Simulation summary

Calculations on the decomposition SiF₄* → SiF₃* + F* over Ni-terminated δ-Ni₂Si(100), indexed with b < a < c with optB88-vdW//rev-vdW-DF2 (remark: not checked against measurements) yield a reaction energy with each species adsorbed separately of -0.16 eV.